Calculated properties

Formula  Symmetry  System  Method  Mean energy to give off all its O2 [eV per molecule]  Mass that it can give off as O2 [%]
Nb5Ru3O16  P-42_1m, #113  species: O2  r²SCAN  6.82  25.0